According to DFT (LDA), As substituting for Pt in Pt2In3 in P-3m1 (1 in 12) has a density of states within about 0.4 eV of the Fermi level of 0.295 states/eV per atom.
According to PBEsol+DMFT, the (010) face of Zr$_{6}$FeCo$_{5}$ in Cmmm (film 6.7 angstroms in thickness) has a largest lasting moment of a d shell in the paramagnet of 0.459 μB, a largest instantaneous moment of a d shell of 1.809 μB and a mass enhancement of the quasiparticles of 1.432.
According to DFT (LDA), Te$_{\mathrm{Cu}}$ in Cu$_{3}$AsS$_{4}$ in P$\bar{4}$3m (1 out of 12) (remark: doubtful: it includes the strain energy of another functional's geometry) has a substitution energy of 2.67 eV.
According to PET-OMAD-S+D3(BJ) (machine-learned potential), Cu$_{3}$VSTe$_{3}$ in R3m has a bulk modulus of 43 GPa.
At the r2SCAN+D3(BJ) level, the (010) face of NaC in Immm (film 10.8 angstroms in thickness) shows a surface energy of 0.67 J/m².
At the MACE-MPA-0 (machine-learned potential) level, Pd$_{\mathrm{Ni}}$ (site 1 of 2) in PtNi$_{2}$Cu$_{3}$Al$_{6}$ in P4mm (1 out of 8) shows a substitution energy of -0.34 eV.
At the r2SCAN+rVV10 level, Ir$_{\mathrm{Pd}}$ in SrPdPO$_{5}$ in C2/c (1 out of 4) shows a density of states within about 0.4 eV of the Fermi level of 0.094 states/eV per atom, a spin polarisation near the Fermi level of -6.94 %, a net spin moment of the cell of 0.996 μB and a largest spin moment on one atom of 0.274 μB.
According to HSE06+D3(BJ), In$_{\mathrm{Sn}}$ (next to 6 Se) in ordered Sn$_{0.5}$Ge$_{0.5}$S$_{0.75}$Se$_{1.25}$ in P3m1 (1 out of 6) has a computed widest gap near the Fermi level of 0.200 eV and a computed gap between filled and empty levels of 0.000 eV.
According to r2SCAN+rVV10, LiLa$_{2}$MoO$_{6}$ in P2$_{1}$/c has a largest spin moment on one atom of 0.543 μB.
According to DFT-HSE06, neutral V$_{\mathrm{N}}$ (site 4 of 5) in ordered In$_{0.8}$Al$_{0.2}$N in Cm (pure-element reservoirs, 30-atom supercell) (remark: doubtful: it includes the strain energy of another functional's geometry) has a formation energy of 1.73 eV.
At the optB88-vdW level, the (11-20) surface of La2PdCuGe2 in P-6m2 (6.4 Å film) (remark: doubtful: it includes the strain energy of another functional's geometry) shows a surface energy of 1.40 J/m².
At the PBEsol+DMFT level, Al$_{\mathrm{Ni}}$ (site 1 of 2) in La$_{4}$Ni$_{3}$O$_{8}$ in Fmmm (1 out of 6) shows a largest lasting moment of a d shell in the paramagnet of 0.955 μB and a largest instantaneous moment of a d shell of 1.099 μB.